Simulation summary

Within LC-ωPBE-D3(BJ)/SMD//B3LYP-D4, the acid hydrolysis reaction of SiF3-OAl(OH)2(H2O) with H3O⁺ (aqueous Si–O cleavage, Al silicate cluster model) (3 further explicit waters, etchant at 1 mol/L, associative path) (remark: this method missed its lab check; includes the metal's uptake of water; the metal may hold too few waters; forms with a further bridge, which can be much lower, were left out) is found to have a Gibbs energy ΔG of the post-reactive complex relative to the reactants at infinite separation (25 °C) of 3.1 kJ mol⁻¹.
Within r2SCAN-D4/SMD//B3LYP-D4, the aqueous cleavage of the Si-N bond of SiCl(OH)2-NHSiH3 (a cluster model of nitride with leftover Cl) by water (helped by NH3) (3 further explicit waters, etchant at 1 mol/L, associative path) (remark: this method missed its lab check) is found to have a Gibbs energy ΔG of the post-reactive complex relative to the reactants at infinite separation (25 °C) of -37.7 kJ mol⁻¹.